layered hexagonal phase of ZnO containing sodium at 4.17% and aluminum at 4.17% of the cation sites, constrained to stay flat, unstressed, disorder represented by a single Zn44Na2Al2O48 quasirandom cell by r2SCAN+rVV10 (remark: not checked against measurements) → relative energy with respect to the wurtzite phase 95.5 meV per formula unit
rock salt ZnO with Al on 4.17% of the cation sites and compensating vacancies on 2.08% of the cation sites, stress-free, one quasi-random Zn45Al2O48 cell by HSE06 on r2SCAN+rVV10 geometries (remark: the same calculation in r2SCAN+rVV10 missed its lab check) → relative energy with respect to the wurtzite phase 230.5 meV per formula unit
vacancy-compensated Zr-doped ZnO in the layered hexagonal phase, kept flat, with 4.17% Zr and 4.17% vacancies per cation site, unstressed, disorder represented by a single Zn44Zr2O48 quasirandom cell by r2SCAN+rVV10 (remark: not checked against measurements) → relative energy with respect to the wurtzite phase 73.6 meV per formula unit
layered hexagonal (held flat) Al0.75Sc0.25N with Be on 2.08% of the cation sites and O on 2.08% of the anion sites, stress-free, one quasi-random Al35Sc12BeN47O cell by LDA (remark: not checked against measurements) → relative energy with respect to the wurtzite phase 71.7 meV per formula unit
layered hexagonal GaN alloyed with Sb (16.7% of the cation sublattice), flat layers imposed, unstressed, disorder represented by a single Ga40Sb8N48 quasirandom cell by r2SCAN+rVV10 (remark: not checked against measurements) → relative energy with respect to the wurtzite phase 384.2 meV per formula unit
layered hexagonal phase of AlN containing lithium at 4.17% and tantalum at 4.17% of the cation sites, constrained to stay flat, unstressed, disorder represented by a single Al44Li2Ta2N48 quasirandom cell by HSE06 on r2SCAN+rVV10 geometries (remark: not checked against measurements) → relative energy with respect to the wurtzite phase 151.5 meV per formula unit
layered hexagonal phase of AlN containing beryllium at 8.33% and germanium at 8.33% of the cation sites, constrained to stay flat, unstressed, disorder represented by a single Al40Be4Ge4N48 quasirandom cell by r²SCAN (remark: not checked against measurements) → relative energy with respect to the wurtzite phase 266.3 meV per formula unit
ZB GaN containing 4.17% iron (cation basis), unstressed, disorder represented by a single Ga46Fe2N48 quasirandom cell by HSE06 on r2SCAN+rVV10 geometries (remark: not checked against measurements) → relative energy with respect to the wurtzite phase 19.0 meV per formula unit
Sr-Hf codoped zincblende AlN with 12.5% and 12.5% of the cations replaced, respectively, unstressed, disorder represented by a single Al36Sr6Hf6N48 quasirandom cell by LDA (remark: not checked against measurements) → relative energy with respect to the wurtzite phase 70.0 meV per formula unit
layered hexagonal phase of AlN containing strontium at 12.5% and silicon at 12.5% of the cation sites, constrained to stay flat, unstressed, disorder represented by a single Al36Sr6Si6N48 quasirandom cell by r²SCAN (remark: not checked against measurements) → relative energy with respect to the wurtzite phase 357.7 meV per formula unit
layered hexagonal (held flat) Al0.75Sc0.25N with Zn on 8.33% of the cation sites and Ti on 8.33% of the cation sites, stress-free, one quasi-random Al28Sc12Ti4Zn4N48 cell by HSE06 on r2SCAN+rVV10 geometries (remark: not checked against measurements) → relative energy with respect to the wurtzite phase 73.6 meV per formula unit